| crystal | system | functional | remark | result |
|---|---|---|---|---|
| Ge dangling bond back-bonded to three Ge atoms near the HfO2/Ge(001) interface | 0.7 Å into the Ge from interface 2, the lower (001) face of Ge against HfO2, total charge 0, reaction: Ge-H + H′2 → Ge-H′ + HH′ | RPBE | one path at one site in one model; an end point may not be fully relaxed; the path dips below its start; not checked against measurements | energy of the initial state relative to the neutral passivated site alone and H2 in the gas 0.34 eV |
| As–As bonded As dangling bond with two further Ga back-bonds, close to the Al2O3-on-As-terminated GaAs(001) interface | 1.6 Å into the GaAs from interface 2, the lower As-terminated (001) face of GaAs against Al2O3, total charge 0, reaction: As-H + H′2 → As-H′ + HH′ | RPBE | one path at one site in one model; an end point may not be fully relaxed; not checked against measurements | energy of the initial state relative to the neutral passivated site alone and H2 in the gas 0.60 eV |
| unsaturated bond on a Si atom bonded to three C atoms, close to the interface of SiO2 on 4H-SiC(11-20) | 0.8 Å into the 4H-SiC from interface 1, total charge 0, reaction: Si-H + H′2 → Si-H′ + HH′ | HISS | one path at one site in one model; an end point may not be fully relaxed; the same calculation in HSE06 missed its lab check | energy of the initial state relative to the neutral passivated site alone and H2 in the gas 0.07 eV; energy of the transition state relative to the neutral passivated site alone and H2 in the gas 2.85 eV |